Within rMS-RPBEl, LuTeCl (P4/nmm) is found to have a cell volume per atom of 24.4 Å3/atom.

CaMnCr4Se8 (F-43m) (-1% uniaxial strain along [111]) was studied in HISS, where its net magnetic moment μ equals 1.21 μ_B/atom.

Within DFT-HSE06, MgHgO₂ (R3̄m, No. 166) (uniaxially strained by -1.2% along [0001]) is found to have a calculated E_g (direct) of 3.681 eV.

Within DFT-r2SCAN, Cs₂AgAuTiS₄ (C222, No. 21) is found to have an average distance between Au and its 4 nearest neighbours of 2.526 angstrom.

In5GaP5Sb (Pmm2) was studied in PET-MAD-S 1.6 (machine-learned potential), where its formation energy per atom equals -0.33 eV atom⁻¹.

Within HISS, NbSiC (P4/nmm, No. 129) is found to have a calculated E_g of 0.00 eV.

Within r2SCAN+rVV10, In₅GaAs₂Sb₄ (C2, No. 5) is found to have a formation energy per atom of -0.23 eV atom⁻¹.

Within PBEsol+DMFT, Ta₄WV (P4/mmm, No. 123) is found to have a max. long-lived d moment (PM state) of 0.504 μ_B, an instantaneous d-shell moment (maximum over sites) of 1.906 μ_B and a quasiparticle mass renormalisation of 1.148.